## trigonal Nb₂TiCN₂ [P3̄m1], (101̄0)-oriented surface, 5.4 Å thick layer
MACE-MPA-0 (machine-learned potential) results
γ_surf: 2.34 J/m^2